r2SCAN meta-GGA predicts that Hf<sub>2</sub>Ir (Fd-3m) has a formation energy of -0.77 eV atom⁻¹.

In experiments on AsLaO4 (P21/c), the formation enthalpy is -1556.9 kJ/mol (298 K). r2SCAN meta-GGA gives monazite-type AsLaO<sub>4</sub> (P2<sub>1</sub>/c) a formation energy of -2.61 eV atom⁻¹.